First-principles data

compound  system  theory  remark  result
pristine surface of amorphous InGaZnO4  surface O atom (bonded to 2 Ga, and to Al of the adsorbate; 0.4 Å below the adsorbate-free surface's top heavy atom) beside intact adsorbed AlMe2(OiPr), coverage = 0.86/nm2  r2SCAN+rVV10  one small patch, and a learned potential made the glass  O-Ga bond length (min) 1.88 Å; O-Ga bond length (max) 1.89 Å; length of the O-Al bond to the adsorbed species 1.83 Å
fluorinated β-Ga2O3(010), with 2.9 terminal F and 8.7 bridging F per nm²  surface O atom (bonded to 4 Ga; 2.9 Å below the surface's top heavy atom; one of 4 alike)  r2SCAN+rVV10  the surface is metastable, as it has a lower form  O-Ga bond length (min) 1.83 Å; O-Ga bond length (max) 2.15 Å